Calculated properties

With DFT (PBEsol), we obtain for Ag₂MgSSnTe₃ [Cc] a bulk modulus of 42 GPa. Calculations on Al₂Mg₃O₆ [R3m] with DFT (PBEsol) yield a shear modulus (Hill average) of 54.27 GPa, a Young's modulus (Hill average) of 146.1 GPa, an elastic constant C11 of 237.3 GPa, an elastic constant C12 of 147.6 GPa and an elastic constant C13 of 94.84 GPa. Calculations on GaS₄V₂ [I4₁/amd] (uniaxial [110] strain of +2%) with HISS yield a largest spin moment on one atom of 2.466 μB. Calculations on Ca₂O₆TaZr [R3] with DFT (PBEsol) yield an elastic constant C33 of 167.6 GPa, an elastic constant C44 of 82.79 GPa, a Poisson's ratio (Hill average) of 0.321, a longitudinal speed of sound in a polycrystal of 6.543 km/s, a transverse speed of sound in a polycrystal of 3.357 km/s and an elastic Debye temperature of 479.7 K. With DFT (PBEsol), we obtain for CaOsPtSi₂ [I4̄m2] a density of states within about 0.2 eV of the Fermi level of 0.308 states/eV per atom. Calculations on LiO₆Pb₂Ti [R3] (uniaxial [11̄00] strain of -1.5%) with SevenNet-0 (machine-learned potential) yield an energy relative to the unstrained cell of 1.131 meV/atom and a uniaxial stress, positive in tension of -1.834 GPa. With DFT (PBEsol), we obtain for CoPd₅Pt₂ [I4/mmm] (ferromagnetically ordered) a volume of 14.2 Å³ per atom. With MGGAC, we obtain for Al₅Fe₄Ir [P4/mmm] ((001)-plane biaxial strain: +1.6%) a density of states within about 0.2 eV of the Fermi level of 0.666 states/eV per atom, a spin polarisation near the Fermi level of -57.62 % and a largest spin moment on one atom of 2.302 μB. Calculations on AlInN₅Y₃ [R3m] with PET-OMat-S (machine-learned potential) yield a shear modulus (Hill average) of 72.21 GPa, a Young's modulus (Hill average) of 188.6 GPa, an elastic constant C11 of 281.6 GPa, an elastic constant C12 of 126.7 GPa, an elastic constant C13 of 83.86 GPa and an elastic constant C33 of 308.2 GPa. With r2SCAN meta-GGA, we obtain for Pb₃Se₂Te [P2/m] a mean distance from the Pb site to its 6 nearest neighbours of 3.152 Å. With DFT (PBEsol), we obtain for CoRu₂ [Cmcm] (at the lattice parameters of CoNi₂) a mean distance to the nearest neighbour of 2.417 Å and a mean distance from the Ru site to its 12 nearest neighbours of 2.453 Å. Calculations on VMo2Se4Te2 [P3m1] (on the lattice of NbMo2Se4Te2) with TM yield a magnetic moment of 0.11 μB per atom. Calculations on Ag₃CuS₂ [I4₁/a] ((001)-plane biaxial strain: +0.8%) with HSE06 hybrid DFT yield a computed smallest direct gap of 2.054 eV and a median energy of the optical transitions of 4.955 eV. Experiment gives unstrained Ag3CuS2 (jalpaite, I41/amd) a band gap of 1.05 eV (298 K, direct). With DFT (PBEsol), we obtain for Ag₃Ti₄ZnZr₄ [I4mm] a computed band gap of 0.00 eV. With DFT (PBEsol), we obtain for Cr₂CuPt [P4/mmm] a lattice constant a of 3.603 Å, a lattice constant c of 3.898 Å, a density of 11.90 g/cm³ and a mean distance to the nearest neighbour of 2.548 Å. With MS2, we obtain for B₂TiV [Pmc2₁] (under 15 GPa) a density of states within about 0.2 eV of the Fermi level of 0.402 states/eV per atom. Calculations on TiIr2Ga [I4/mmm] (-1% uniaxial strain along [001]) with DFT (PBEsol) yield a volume of 14.1 Å³ per atom. With HSE06 hybrid DFT, we obtain for B₂Cu₂SSe₃ [P1] (C2 chemical order, 50% hetero-pairs) a computed band gap of 2.39 eV. With r2SCAN meta-GGA, we obtain for Co₈Mn₄Ta₃V [Pm3̄m] ((111)-plane biaxial strain: +0.5%) a computed band gap of 0.00 eV. With PET-MAD-S 1.6 (machine-learned potential), we obtain for F₆LiRbSn [P312] (remark: without LO-TO splitting) a highest zone-center phonon of 559 cm⁻¹. With r²SCAN+D3(BJ), we obtain for TlSiTe3 [C2/m] a mean distance from the Tl site to its 6 nearest neighbours of 3.098 Å. Calculations on Co₂Fe₂Pd₃ [R3m] with HSEsol yield a magnetic moment of 1.65 μB per atom. With optPBE-vdW, we obtain for Sr8InN4 [R-3m] a density of states within about 0.4 eV of the Fermi level of 0.443 states/eV per atom. With r2SCAN meta-GGA, we obtain for CuTiO3 [P-1] an electron effective mass of 2.35 electron masses.